Cu4SrSi (Cmmm) by r2SCAN -> formation energy -0.17 eV atom⁻¹